Computed values

crystal, symmetry, method, remark, "E_mix (ref. LuVO4 and LuNbO4, both I41/a) [meV/atom]"
Lu2NbVO8, "I-4, #82", PET-OMAD-S (machine-learned potential), doubtful: the cell and its end members may not have kept one structure, -0.080